Computed values

r2SCAN predicts that MgB2O4 in C2/c has a D_calc of 3.333 g cm⁻³, an average nearest-neighbor distance of 1.549 angstrom, a b lattice parameter of 5.597 angstrom, a cell length c of 4.439 angstrom, a β angle of the conventional unit cell of 108.1 deg and an average of the 4 shortest interatomic distances from the Mg site of 2.046 angstrom.

r2SCAN predicts that LuZnAl in Imma has a D_calc of 8.047 g cm⁻³, an average nearest-neighbor distance of 2.834 angstrom, a lattice constant a of 5.335 angstrom, a b lattice parameter of 5.445 angstrom, a cell length c of 7.596 angstrom and an average of the 16 shortest interatomic distances from the Lu site of 3.192 angstrom.